Simulation summary

Crystal & Space group & System & Method & Result \\
\hline
Hf4Ni7Ge6 & Im-3m & +1.6% uniaxial strain along [001] & r2SCAN meta-GGA & D$_{calc}$ 10.70 g/cm^3; average nearest-neighbor distance ⟨d$_{NN}$⟩ 2.511 Å; shortest Ge–X distance (X in the first shell) 2.429 Å; longest Ge bond length in the first coordination shell 2.510 Å; average strain perpendicular to the loading direction -0.534 % \\
cubic MgLi$_2$ intermetallic & Fd$\bar{3}$m & - & DFT (PBEsol) & D$_{calc}$ 1.080 g/cm^3; average nearest-neighbor distance ⟨d$_{NN}$⟩ 2.906 Å; cell length a 7.773 Å; mean Li-site bond distance (CN = 6) 2.748 Å \\
cubic sodium lanthanum titanium oxide NaLaTi$_2$O$_6$ & Fm$\bar{3}$m & - & r2SCAN meta-GGA & D$_{calc}$ 5.046 g/cm^3; average nearest-neighbor distance ⟨d$_{NN}$⟩ 2.098 Å; cell length a 7.750 Å; closest interatomic contact involving titanium 1.937 Å \\
orthorhombic Fe$_2$AsO$_5$ & Imma & - & DFT (PBEsol) & D$_{calc}$ 4.588 g/cm^3; average nearest-neighbor distance ⟨d$_{NN}$⟩ 1.835 Å; cell length a 5.533 Å; unit cell dimension b 5.534 Å; lattice parameter c 12.61 Å; mean As-site bond distance (CN = 4) 1.705 Å \\